With PBEsol on r2SCAN+rVV10 geometries, we obtain for Si-doped BaTiO3 perovskite (1 Si replacing Ti per 8 f.u.) (stress-free, space group Cm, pseudocubic axes a ≤ b ≤ c) (remark: not checked against measurements; functionals give different forms of the perovskite cell) an average Z*bb(Ti) of 5.45 e.